Computed values

La₂Be₃₀Si₃ (lanthanum beryllium silicide) (space group No. 174) | r²SCAN | formation energy ΔEcp relative to the most competing phases 44 meV per atom | Fermi-level density of states 0.12 per eV per atom
Ca₂AgSi₃ (calcium silver silicide) (space group No. 69) | r²SCAN | formation energy ΔEcp relative to the most competing phases -78 meV per atom | Fermi-level density of states 0.13 per eV per atom
MgCdBe2S4 (space group Pc) | r²SCAN | formation energy ΔEcp relative to the most competing phases 44 meV per atom
Ba₃Ge₂Po₆ (space group No. 167) | HSE (remark: with spin-orbit coupling) | formation energy ΔEcp relative to the most competing phases 48 meV per atom
PtCu2Be8Zn (space group R3m) | r²SCAN | formation energy ΔEcp relative to the most competing phases 36 meV per atom | Fermi-level density of states 0.14 per eV per atom
KC₃ON₄H (space group No. 14) | r²SCAN | formation energy ΔEcp relative to the most competing phases 40 meV per atom